Calculated properties

Within DD-PBE0, N occupying the oxygen site in a-InGaZnO4 (threefold O site in the pristine host, with Zn at 1.96 Å and In at 2.03 and 2.08 Å) (remark: a learned potential made the glass; not checked against measurements, and a related check on crystals missed; one site in one model) is found to have a transition level below conduction band (+1/-1) of 1.21 eV and a transition level above valence band (+1/-1) of 2.12 eV. Bis(ethylbenzene)molybdenum adsorbed on amorphous SiO2 with 4.1 OH/nm² (at a gas pressure of 10 Pa, in a 1.45 nm² simulation cell) was studied in transition-state theory on optB88-vdW//r2SCAN+rVV10 (remark: not checked against measurements; one patch of a glass that a learned potential made; the slab has a lower form), where its log10 of the equilibrium fractional coverage by the intact molecule, ignoring reactions (250 °C) equals -1.7.